Computed values

| Formula | Space group | System | Method | Remark | ΔEf [eV/atom] |
|---|---|---|---|---|---|
| monoclinic Ni3AgSn3 | Cm, No. 8 | - | GGA-PBEsol | - | -0.14 |
| trigonal Y2Rh4In3 | P-3m1, No. 164 | - | AM05 | doubtful: it includes the strain energy of another functional's geometry | -0.59 |
| orthorhombic NbW3Se8 | Pmm2, No. 25 | - | rev-vdW-DF2 | - | -0.63 |
| ZrCu4Al8 | I4/mmm | - | r²SCAN | - | -0.30 |
| Cr3P2 | P4/mbm | - | GGA-PBEsol | - | -0.32 |
| tetragonal Nb3MoRu2 | P4/mmm, No. 123 | - | LDA | - | -0.19 |
| triclinic Sr3Au2Sn3Pb | P1, No. 1 | P1 ordered phase, 50% dissimilar pairs | HSE | doubtful: it includes the strain energy of another functional's geometry | -0.61 |
| monoclinic NiAgIr3 | Cm, No. 8 | - | OFR2 | doubtful: it includes the strain energy of another functional's geometry | 0.21 |
| orthorhombic Ca2Hf2S3O3 | Fmm2, No. 42 | - | GAM | doubtful: it includes the strain energy of another functional's geometry | -2.09 |
| tetragonal NaRuFeP2 | I-4m2, No. 119 | - | MS-B86bl | - | -0.43 |
| rhombohedral BaLa2Fe | R-3m, No. 166 | - | vdW-DF-cx | - | 0.22 |
| tetragonal MnNiGa2 | P4/mmm, No. 123 | - | MS-B86bl | doubtful: it includes the strain energy of another functional's geometry | -0.32 |